First-principles data

[HSE06] Pd2InGa [P4/mmm]: density of states within about 0.4 eV of the Fermi level = 0.269 states/eV per atom
[r2SCAN] Mg2SiO4 [Cmc2_1], Cu substitutional on Si (CuSi), 1-in-6 replacement: net spin moment of the cell = 1 μB, largest spin moment on one atom = 0.511 μB
[r²SCAN+SOC] Ir3CuZn4 [I4/mmm]: density of states within about 0.2 eV of the Fermi level = 0.386 states/eV per atom
[PBEsol] Ga2AlNAs2(010) slab [Cm], 5.6 Å thick film: surface energy = 0.8 J/m²